{"formula": "HfZrI8", "sg": "P2", "xc": "r2SCAN", "remark": "doubtful: it includes the strain energy of another functional's geometry", "formation energy referenced to the P2/c phases of HfI4 and ZrI4 [meV/atom]": -0.125}